Simulation summary

We ran PW91 on Li₂TaNbO₆ [C2] and found that its theoretical electronic band gap is 3.7 eV.
When BaPbTi₂O₆ [Amm2] is calculated with GW (G0W0 from PBE), the theoretical electronic band gap is 3.6 eV.
When GeSi3 [P-4m2] is calculated with HSE06 hybrid DFT, the theoretical electronic band gap is 1.0 eV.
When VN [Fm3̄m] (9 GPa) is calculated with WC, the theoretical electronic band gap is 0.0 eV. When VN (NaCl type, Fm-3m) at ambient pressure is measured, the band gap is 0 eV (a metal, no gap).